DFT results

| crystal | system | method | remark | O vacancy filling energy relative to ½F₂ (q = 0 empty, q = +1 filled, EF at the CBM, negative if exothermic) [eV] | O vacancy filling energy relative to ½F₂ (q = +2 empty, q = +1 filled, EF at the CBM, negative if exothermic) [eV] |
|---|---|---|---|---|---|
| F_O in low-density a-InGaZnO₄ (5.53 g/cm³) | O site, original bond lengths 1.81 Å (Ga), 1.92 Å (Zn), 2.13 Å (In) | HSE06 (relaxed in HSE06) | a learned potential made the glass; not checked against measurements; one site in one model | -3.73 | -4.96 |